DFT results

crystal, symmetry, case, method, remark, a_iso(²⁷Al) [MHz], axial part b of the aluminum-27 hyperfine interaction (A∥ = A_iso + 2b) [MHz]
wurtzite AlN, P63mc, "Co on Al's site, charge +1, spin 5/2, about C3v symmetry, nucleus: Al with 4 N at 1.88 to 1.92 Å, 3.1 Å from the atom with the most spin, mean of 3 alike", DD-PBE0 on HSE06 geometries, the isotropic part lacks core polarization, -0.39, 0.86